Computed values

PbHgSSe (space group P3m1, No. 156) by HSE → calculated widest gap near the Fermi level 1.431 eV, calculated gap between filled and empty levels 1.431 eV
TiCo (space group Pm-3m), Fe substituting for Co, 1 in 16 by GGA-PBEsol → density of states within about 0.4 eV of the Fermi level 1.073 states/eV per atom, spin polarisation near the Fermi level 14.75 %, net spin moment of the cell 11.38 μB, largest spin moment on one atom 0.924 μB
(110)-oriented YScIn2N4 surface (space group P4mm, No. 99), 7.0 Å film by LDA → electron affinity 3.57 eV
(10-10)-oriented SrLa2Cu6 surface (space group P6/mmm, No. 191), 6.4 Å film by BEEF-vdW → calculated band gap 0.00 eV
AgCuAsO4 (space group I-4, No. 82), neutral copper on the silver site (CuAg), 28-atom cell by B3LYP → calculated widest gap near the Fermi level 1.018 eV, calculated gap between filled and empty levels 1.018 eV, net spin moment of the cell 4 μB, largest spin moment on one atom 0.716 μB
Sr2CuCrO3S (space group P4/nmm), (100) surface, 3.9 Å film by GGA-PBEsol → ionization energy 1.79 eV
Rb2TeO2F4 (space group I4/m), (101) surface, 5.1 Å film by HSE → surface energy 0.10 J/m2
tialite (Al2TiO5), copper replacing aluminum (CuAl), 1 in 12 by HSE (remark: doubtful) → calculated widest gap near the Fermi level 2.474 eV
Mg2Zn5S6Se (space group R3m, No. 160), copper replacing zinc (CuZn) (site 5 of 5), 1 in 15 by GGA-PBEsol → substitution energy 1.82 eV
TaWS2Se2, sheet by r2SCAN+SOC (remark: doubtful) → work function 5.87 eV
FeSn2 (space group Fmmm), Y substituting for Sn (site 1 of 2), 1 in 24 by r2SCAN+rVV10 → density of states within about 0.4 eV of the Fermi level 0.459 states/eV per atom, spin polarisation near the Fermi level -0.02 %, net spin moment of the cell 0.764 μB, largest spin moment on one atom 2.601 μB
Ba2MgAsSb, (100) film, about 10 Å thick (on the ordered crystal's own axes) by r²SCAN → calculated band gap 1.01 eV